According to r2SCAN, Ti5SiSb2H2 (I4/mcm) (remark: the magnetic order is undecided) has a largest atomic moment of 0.11 μB, a magnetisation of 0.07 T, a size of the spin polarisation at Fermi level of 16 % and a lead of parallel spins over the best other order of 2.8 meV per magnetic atom. According to r²SCAN+U+rVV10, AgFeO(SeO3) (Pca21) has a largest atomic moment of 3.79 μB, a magnetisation of 0.00 T and a lead of parallel spins over the best other order of -196 meV per magnetic atom.